r²SCAN+rVV10 gives the reaction MoCl5 → MoCl4* + Cl* at a full inhibitor layer of butanethiol (bound by BuSH + F* → C4H9S* + HF; 4.2 per nm²), less one molecule per cell, on amorphous HfO2 with 6.7 F per nm² (1.19 nm² cell) (remark: one patch of a glass that a learned potential made; the slab has a lower form) a reacting Mo···F separation at the transition state of 2.12 Å, a reacting Cl···Hf separation at the transition state of 2.52 Å, a reacting Mo···Cl separation at the transition state of 3.20 Å and a reacting F···Hf separation at the transition state of 2.12 Å. r²SCAN+rVV10 predicts that the reaction MoF6 → MoF4* + F* + F* at a full inhibitor layer of trimethoxy(propyl)silane (bound by Si(nPr)(OMe)3 → SiC5H13O2* + CH2O* + ½ H2; 2.0 per nm²) on clean (110) facet of Mo (slab cell with a surface area of 1.54 nm²) (remark: the inhibitors move aside, over an unknown barrier) has a d(Mo–F)_TS, shortest of 3 reacting pairs of 2.03 Å, a reacting molybdenum–fluorine distance at the transition state, longest of 3 of 2.92 Å and a reacting Mo–Mo distance in the transition state of 2.98 Å.